First-principles data

HSE06 hybrid DFT predicts that a near-interface V_O–H defect in the m-HfO2(001)/a-SiO2 stack (0.7 Å into the monoclinic HfO2 from interface 1) (remark: one site in one model; includes a wider rearrangement of the stack; its rebonding leaves an atom further out short of a bond; this method missed its lab check) has an E(+1/-1) − Ev, m-HfO2 of 4.76 eV.